DFT results

According to r²SCAN, Nb₂V₄W₃ in P-3m1 has an absorptive part of the interband relative permittivity at 0.5 eV of 56, an absorptive part of the interband relative permittivity at 0.75 eV of 24, an absorptive part of the interband relative permittivity at 1 eV of 20, an absorptive part of the interband relative permittivity at 1.25 eV of 21, an absorptive part of the interband relative permittivity at 1.5 eV of 24 and an absorptive part of the interband relative permittivity at 2 eV of 25.
At the r²SCAN level, AlLaZn₂ in Cmcm shows an absorptive part of the interband relative permittivity at 0.5 eV of 28, an absorptive part of the interband relative permittivity at 0.75 eV of 39, an absorptive part of the interband relative permittivity at 1 eV of 48, an absorptive part of the interband relative permittivity at 1.25 eV of 39, an absorptive part of the interband relative permittivity at 1.5 eV of 39 and an absorptive part of the interband relative permittivity at 2 eV of 31.
At the r²SCAN level, CaPd₂Zn₃ in P6/mmm shows an absorptive part of the interband relative permittivity at 0.5 eV of 75, an absorptive part of the interband relative permittivity at 0.75 eV of 35, an absorptive part of the interband relative permittivity at 1 eV of 22, an absorptive part of the interband relative permittivity at 1.25 eV of 21, an absorptive part of the interband relative permittivity at 1.5 eV of 19 and an absorptive part of the interband relative permittivity at 2 eV of 8.3.
At the r²SCAN level, InRhSn₃ in C2/m shows an absorptive part of the interband relative permittivity at 0.5 eV of 62, an absorptive part of the interband relative permittivity at 0.75 eV of 42, an absorptive part of the interband relative permittivity at 1 eV of 49, an absorptive part of the interband relative permittivity at 1.25 eV of 43, an absorptive part of the interband relative permittivity at 1.5 eV of 40 and an absorptive part of the interband relative permittivity at 2 eV of 36.
According to r²SCAN, Be₂Lu₃Si₄ in C2/m has an absorptive part of the interband relative permittivity at 0.5 eV of 19, an absorptive part of the interband relative permittivity at 0.75 eV of 11, an absorptive part of the interband relative permittivity at 1 eV of 15, an absorptive part of the interband relative permittivity at 1.25 eV of 19, an absorptive part of the interband relative permittivity at 1.5 eV of 22 and an absorptive part of the interband relative permittivity at 2 eV of 24.
According to r²SCAN, AsLa₂Pt₈ in Amm2 has an absorptive part of the interband relative permittivity at 3 eV of 14 and an absorptive part of the interband relative permittivity at 5 eV of 7.4.
At the r²SCAN level, SrAg in Pnma shows an absorptive part of the interband relative permittivity at 0.5 eV of 50, an absorptive part of the interband relative permittivity at 0.75 eV of 52, an absorptive part of the interband relative permittivity at 1 eV of 32, an absorptive part of the interband relative permittivity at 1.25 eV of 20, an absorptive part of the interband relative permittivity at 1.5 eV of 13 and an absorptive part of the interband relative permittivity at 2 eV of 8.6.
According to r2SCAN+rVV10, AgBi₄Rh₃Sr₂ in P-4m2 has an absorptive part of the interband relative permittivity at 3 eV of 7.5 and an absorptive part of the interband relative permittivity at 5 eV of 7.4.
At the r²SCAN level, In₂MoTi₃ in Cmmm shows an absorptive part of the interband relative permittivity at 3 eV of 21 and an absorptive part of the interband relative permittivity at 5 eV of 11.
According to r²SCAN, Hf₅In₃ in P4/mmm has an absorptive part of the interband relative permittivity at 3 eV of 18 and an absorptive part of the interband relative permittivity at 5 eV of 12.
According to r²SCAN, LaP₂Rh₅ in Immm has an absorptive part of the interband relative permittivity at 0.5 eV of 37, an absorptive part of the interband relative permittivity at 0.75 eV of 33, an absorptive part of the interband relative permittivity at 1 eV of 39, an absorptive part of the interband relative permittivity at 1.25 eV of 39, an absorptive part of the interband relative permittivity at 1.5 eV of 34 and an absorptive part of the interband relative permittivity at 2 eV of 23.
According to r²SCAN, CoPtRh₂ in P4/mmm has an absorptive part of the interband relative permittivity at 3 eV of 14 and an absorptive part of the interband relative permittivity at 5 eV of 5.0.
According to r²SCAN, Ga₃Ir₂RhZn₃ in P-62m has an absorptive part of the interband relative permittivity at 3 eV of 11 and an absorptive part of the interband relative permittivity at 5 eV of 9.4.
At the r²SCAN level, Pt3Tl2 in P63/mmc shows an absorptive part of the interband relative permittivity at 0.5 eV of 64, an absorptive part of the interband relative permittivity at 0.75 eV of 72, an absorptive part of the interband relative permittivity at 1 eV of 40, an absorptive part of the interband relative permittivity at 1.25 eV of 33, an absorptive part of the interband relative permittivity at 1.5 eV of 29 and an absorptive part of the interband relative permittivity at 2 eV of 37.
According to r²SCAN, Rh₃Ta₂ in Fdd2 has an absorptive part of the interband relative permittivity at 3 eV of 25 and an absorptive part of the interband relative permittivity at 5 eV of 14.
According to r²SCAN, Ag₃BaGa₂ in C2/m has an absorptive part of the interband relative permittivity at 0.5 eV of 81, an absorptive part of the interband relative permittivity at 0.75 eV of 55, an absorptive part of the interband relative permittivity at 1 eV of 44, an absorptive part of the interband relative permittivity at 1.25 eV of 31, an absorptive part of the interband relative permittivity at 1.5 eV of 23 and an absorptive part of the interband relative permittivity at 2 eV of 12.
At the r²SCAN level, Se₄Ta in P4/mcc shows an absorptive part of the interband relative permittivity at 0.5 eV of 18, an absorptive part of the interband relative permittivity at 0.75 eV of 4.6, an absorptive part of the interband relative permittivity at 1 eV of 2.2, an absorptive part of the interband relative permittivity at 1.25 eV of 2.2, an absorptive part of the interband relative permittivity at 1.5 eV of 11 and an absorptive part of the interband relative permittivity at 2 eV of 11.
At the r2SCAN+rVV10 level, BiIn₄Se₈Sn in R3m shows an absorptive part of the interband relative permittivity at 3 eV of 9.7 and an absorptive part of the interband relative permittivity at 5 eV of 8.9.
According to r²SCAN, BNi₄Pd₂Sc₂ in P4/mmm has an absorptive part of the interband relative permittivity at 0.5 eV of 23, an absorptive part of the interband relative permittivity at 0.75 eV of 19, an absorptive part of the interband relative permittivity at 1 eV of 27, an absorptive part of the interband relative permittivity at 1.25 eV of 47, an absorptive part of the interband relative permittivity at 1.5 eV of 44 and an absorptive part of the interband relative permittivity at 2 eV of 29.
According to r²SCAN, In₃Ni₈Y in R3m has an absorptive part of the interband relative permittivity at 0.5 eV of 118, an absorptive part of the interband relative permittivity at 0.75 eV of 58, an absorptive part of the interband relative permittivity at 1 eV of 57, an absorptive part of the interband relative permittivity at 1.25 eV of 39, an absorptive part of the interband relative permittivity at 1.5 eV of 28 and an absorptive part of the interband relative permittivity at 2 eV of 15.
At the r²SCAN level, rock-salt indium(II) selenide shows an absorptive part of the interband relative permittivity at 0.5 eV of 0.00, an absorptive part of the interband relative permittivity at 0.75 eV of 0.00, an absorptive part of the interband relative permittivity at 1 eV of 0.00, an absorptive part of the interband relative permittivity at 1.25 eV of 0.00, an absorptive part of the interband relative permittivity at 1.5 eV of 0.00 and an absorptive part of the interband relative permittivity at 2 eV of 0.00.
According to r²SCAN, Mg3PdBi in P21/m has an absorptive part of the interband relative permittivity at 0.5 eV of 31, an absorptive part of the interband relative permittivity at 0.75 eV of 21, an absorptive part of the interband relative permittivity at 1 eV of 23, an absorptive part of the interband relative permittivity at 1.25 eV of 21, an absorptive part of the interband relative permittivity at 1.5 eV of 23 and an absorptive part of the interband relative permittivity at 2 eV of 24.
At the r²SCAN level, C₂NaO₆Rb₂ in R-3m shows an absorptive part of the interband relative permittivity at 0.5 eV of 0.00, an absorptive part of the interband relative permittivity at 0.75 eV of 0.00, an absorptive part of the interband relative permittivity at 1 eV of 0.00, an absorptive part of the interband relative permittivity at 1.25 eV of 0.32, an absorptive part of the interband relative permittivity at 1.5 eV of 2.6 and an absorptive part of the interband relative permittivity at 2 eV of 1.5.
At the r²SCAN level, MgPdPt₃ in P2₁/m shows an absorptive part of the interband relative permittivity at 3 eV of 14 and an absorptive part of the interband relative permittivity at 5 eV of 5.2.